First-principles data

r2SCAN+rVV10 gives cubic As1 Sc3 Te3 in Pm3̄m a ΔEf of -1.35 eV atom⁻¹. LDA gives a dilute Hg solute in Nb2C in Pnma a solution energy of Hg on the Nb site of 3.10 eV, a heat of solution of mercury on the niobium sublattice at the solubility limit of 3.10 eV and a volume change per Hg atom substituting for Nb of 2.4 Å3. r2SCAN gives tetragonal Na1 O2 Tb1 in I4₁/amd an average electron effective mass of 0.43 m0. r2SCAN+rVV10 gives Pr3Si2S8Cl in C2/c a crystal density of 3.92 g/cm3 and an E_compound − E_competing phases of -9 meV atom⁻¹. When it is measured, the density is 3.972 g/cm³ (monoclinic, calculated from X-ray cell). r2SCAN predicts that monoclinic Ag1 Hg2 In1 Se4 (010) in Cm has a surface energy per unit area of 0.23 J m-2. RPBE gives the (110) surface of Ti2CrRh in P4/mmm (slab: large) a Cl adsorption energy (RPBE) of -2.29 eV, an OH adsorption energy (RPBE) of -1.97 eV and a Cl adsorption energy minus OH adsorption energy (RPBE) of -0.323 eV. r2SCAN predicts that orthorhombic Ge2 Zr1 in Cmcm has a shear modulus G of 79 GPa and a Young's modulus of 193 GPa. r2SCAN gives monoclinic Ho1 Li1 O2 in P2₁/c a crystal density of 6.67 g/cm3 and an E_compound − E_competing phases of 13 meV atom⁻¹. r2SCAN gives tetragonal Co4 Fe5 (110) in I4/mmm a surface energy per unit area of 2.60 J m-2. HSE06 predicts that monoclinic Li1 O2 Tl3 in C2/m has a calculated smallest valence-to-conduction band separation at the same k-point of 1.72 eV. r2SCAN predicts that the neutral point defect V_O in orthorhombic Hf2 O7 Sr3 in Ccce (O-rich) has a formation energy of 6.61 eV. r2SCAN+rVV10 predicts that olivine-type LiScSiO₄ (010) has an E_vac − E_VBM of 6.74 eV. r2SCAN+rVV10 gives triclinic F30 Mo1 O6 Te6 in P1̄ a mean atomic volume of 13.3 Å^3/atom. r2SCAN gives trigonal Ba1 Mg1 O2 in P3₁21 a shear modulus G of 43 GPa and a Young's modulus of 110 GPa. r2SCAN+rVV10 gives rhombohedral Ca3 Mo1 O6 in R3̄ a crystal density of 3.79 g/cm3, an E_compound − E_competing phases of 5 meV atom⁻¹ and a cohesive energy (E_coh) of 5.96 eV atom⁻¹. HSE06 gives Zn2Si2As3P in C2 a calculated smallest valence-to-conduction band separation at the same k-point of 1.77 eV and a calculated electronic band gap Eg with SOC included of 1.71 eV. r2SCAN predicts that orthorhombic N2 Nb1 Ti3 in Cmcm has a mean atomic volume of 12.6 Å^3/atom. r2SCAN+rVV10 gives cubic Ag3 S4 V1 in P4̄3m a ΔEf of -0.41 eV atom⁻¹. r2SCAN gives tetragonal Fe1 Pd4 in I4/m a crystal density of 10.99 g/cm3, an E_compound − E_competing phases of 26 meV atom⁻¹, a cohesive energy (E_coh) of 4.33 eV atom⁻¹ and a density of states at the Fermi level of 0.82 per eV per atom. HSE06 gives orthorhombic Al1 Br1 Te1 in Pnnm a calculated smallest valence-to-conduction band separation at the same k-point of 3.68 eV. r2SCAN+rVV10 predicts that Cd3O2Cl2 in P21/c has a K0 of 78 GPa. PBEsol gives Ba2Bi in I4/mmm a net magnetic moment μ of 0.00 Bohr magnetons per atom. RPBE predicts that the (001) surface of Y3Si2 in P4/mbm has a N adsorption energy (RPBE) of -2.21 eV. r2SCAN gives trigonal Ba6 Na2 Nb2 O17 P2 in P3̄m1 a separation between the self-trapped electron level and the bottom of the conduction band of 1.52 eV and an electron self-trapping energy of 0.44 eV.